Simulation summary

Formula	Space group	Theory	Result
MAX-phase Ti2GeC	-	r²SCAN	2p orbital population per C atom (occupied states) 3.4; mean energy of the filled carbon 2p states measured from the Fermi level -3.69 eV
InEu3O	Pm-3m	r2SCAN+rVV10	5p orbital population per In atom (occupied states) 2.1; mean energy of the filled indium 5p states measured from the Fermi level -0.99 eV; 2p orbital population per O atom (occupied states) 4.8; mean energy of the filled oxygen 2p states measured from the Fermi level -4.67 eV